Simulation summary

compound  system  method  remark  −k_B d ln k_des/d(1/T) of the gaseous product at 250 °C [eV]  log₁₀ of the Arrhenius prefactor for desorption of the gaseous reaction product, in s⁻¹, at 250 °C  log10 of the first-order rate constant for desorption of the gaseous product in s⁻¹ at 250 °C
SiOCH, modeled as methylated amorphous SiO2 with 2.8 Si-CH3 and 1.4 OH per nm²  reaction O-H* + SiMe3(OMe) → O-SiMe3* + MeOH (SiMe3(OMe) = methoxytrimethylsilane), surface cell area 1.45 nm², p = 10 Pa  transition-state theory on r2SCAN+rVV10  not checked against measurements; one patch of a glass that a learned potential made; the slab may have a lower form  0.35  15.9  12.6